Calculated properties

crystal  symmetry  theory  remark  net spin moment [Bohr magnetons per atom]
VCrMn$_4$Ge$_2$C$_2$  Amm2, #38  r2SCAN  the magnetic order is undecided  1.3